DFT results

| Formula | Symmetry | System | Theory | Electron affinity (EA) [eV] |
|---|---|---|---|---|
| SnFr2I4 | #139 | (100)-oriented surface, 9.2 Å slab | PBEsol | 3.44 |